1. Re2TaTi (311) (P4/mmm): r2SCAN meta-GGA surface energy γ 3.47 J/m²
2. SnAl4Ba4Si3 (P-6m2): r2SCAN+rVV10 volume per atom 28.7 Å3/atom
3. Pd2B (Pbcn): r2SCAN meta-GGA formation energy per atom -0.27 eV per atom
4. Ru2Ta3 (R-3m), spin-orbit: if heavy: the bands' velocities (r2SCAN, with PBEsol's spin-orbit correction) Drude plasma frequency from r2SCAN, SOC-corrected where applicable 2.83 eV
5. CoMn3B4 (Amm2): r2SCAN meta-GGA modulus of rigidity 177 GPa, Young's modulus 420 GPa
6. AuSiAs (R3m): r2SCAN meta-GGA computed band gap 1.03 eV
7. Sc4CO3 (01-15) (R-3m): r2SCAN meta-GGA work function 2.49 eV
8. CaZnOSe (R3m): Meep, on r2SCAN with the gap of HSE06 193 nm extinction ratio as a wire-grid polarizer 36.8 dB, TM transmittance of the wire-grid polarizer at 193 nm 26 %
9. rutile TiO2: r2SCAN meta-GGA modulus of rigidity 120 GPa, Young's modulus 307 GPa [experiment: shear modulus = 113.1 GPa (rutile), Young's modulus = 293 GPa (rutile)]
10. CuIn2PS2 (Cmc21), temperature: 300: Boltzmann equation in PET-MAD, on a structure that the potential relaxed and DFT didn't MLIP-BTE ⟨κ_lat⟩ at room temperature 6.11 W m⁻¹ K⁻¹, lattice contribution to the thermal conductivity at room temperature, maximum over all directions (Boltzmann transport, machine-learnt potential) 7.13 W m⁻¹ K⁻¹, smallest eigenvalue of κ_lat (ML potential, phonon BTE, T = 300 K) 4.97 W m⁻¹ K⁻¹, max-to-min anisotropy ratio of the phonon thermal conductivity at room temperature from BTE calculations with a machine-learned force field 1.43, MLIP-BTE average κ_lat at room temperature with no isotope scattering 6.13 W m⁻¹ K⁻¹, phonon ⟨Γ/ω⟩ at room temperature (MLIP, BTE) 2.29 %
11. Li2FeRhO4 (P2/m), wavelength: 193: HSE06 with independent particles linear absorption coefficient at a wavelength of 193 nm from HSE06 hybrid-functional bands 68.74 per μm, independent-particle optical dielectric constant from the HSE06 band structure 4.81
12. TcMo7 (Im-3m): r2SCAN meta-GGA net magnetization 0.00 μ_B/atom
13. InSnF6 (R-3): DFT (PBEsol) volume per atom 18.2 Å3/atom
14. LaNi2CuZn2 (Cmmm): phonons alone in r2SCAN, at 300 K electron MFP at room temperature from r²SCAN 7.2 nm
15. 4H-GaN: r2SCAN meta-GGA volumetric mass density 6.11 g/cc, signed distance to the hull of all other phases (positive above) -642 meV per atom, E_coh 4.46 eV per atom [experiment: GaN (wurtzite, P63mc): cohesive energy = 4.64 eV per atom; GaN (zincblende, wurtzite): density = 6.1 g/cm³ (300 K)]
16. NbKN2 (I-42d): SCAN net magnetization 0.00 μ_B/atom